According to r2SCAN meta-GGA, the (010) surface of Sr4Ag (space group Fdd2) (7.5 Å film) (remark: doubtful: it includes the strain energy of another functional's geometry) has a surface energy of 0.47 J/m².
According to HSE06 hybrid DFT, ZnGaNO (space group Pmc21) has an energy of formation of -1.04 eV per atom.
According to DFT (PBEsol), Se on the P site in P<sub>2</sub>PdW (space group P6<sub>3</sub>/mmc) (1 in 16) has a density of states within about 0.4 eV of the Fermi level of 0.293 states/eV per atom.
At the DFT (PBEsol) level, hafnium mononitride (HfN) (space group P6<sub>3</sub>/mmc) shows a density of states within about 0.2 eV of the Fermi level of 0.258 states/eV per atom.